Calculated properties

C diffusion along the Σ19 (331)[1-10] symmetric tilt grain boundary in fcc Cu / RPBE (remark: the same calculation in r2SCAN missed its lab check) / segregation energy from the Cu lattice interior, most stable bulk site as reference (negative = stable segregation) -0.63 eV
Ti diffusion along the coincidence interface of Cu(111) with Ta-terminated WC-type TaN(0001), matched at 4:3 surface cells, rotated by 30°, TaN strained by -0.6% and -0.6% / r2SCAN meta-GGA (remark: this method missed its lab check; an idealized interface) / segregation energy from the Cu lattice interior, most stable bulk site as reference (negative = stable segregation) -0.35 eV